{"formula": "orthorhombic NiSi(010)", "sg": "Pmmn, No. 59", "case": "6.5 Å thick", "xc": "MACE-MPA-0 (machine-learned potential)", "remark": "doubtful", "surface energy [J/m²]": 1.67}
{"formula": "L12 Fe3Pt", "sg": "Pm-3m", "case": "(111) surface, 8.5 Å film", "xc": "MACE-MPA-0 (machine-learned potential)", "surface energy [J/m²]": 1.79}
{"formula": "GaAl4As5", "sg": "Imm2", "case": "(100) surface, 8.1 Å film", "xc": "PET-OMat-S (machine-learned potential)", "surface energy [J/m²]": 0.68}
{"formula": "WGe2", "sg": "I4/mmm", "case": "(001) surface, 16.4 Å film", "xc": "r²SCAN", "remark": "doubtful: it includes the strain energy of another functional's geometry", "surface energy [J/m²]": 1.68}
{"formula": "TiVO4", "sg": "Cmmm", "case": "(010) surface, 13.2 Å film", "xc": "GGA-PBE", "surface energy [J/m²]": 0.21}
{"formula": "orthorhombic ZnSb(001)", "case": "12.3 Å thick", "xc": "MACE-MPA-0 (machine-learned potential)", "surface energy [J/m²]": 0.31}
{"formula": "zinc-blende AlP", "sg": "F-43m", "case": "(110) surface, 11.6 Å film", "xc": "r2SCAN+D3(BJ)", "remark": "doubtful: it includes the strain energy of another functional's geometry", "surface energy [J/m²]": 1.19}
{"formula": "hexagonal TaCrC2(11-20)", "sg": "P-6m2, No. 187", "case": "5.4 Å thick", "xc": "GGA-PBE", "remark": "doubtful", "surface energy [J/m²]": 1.92}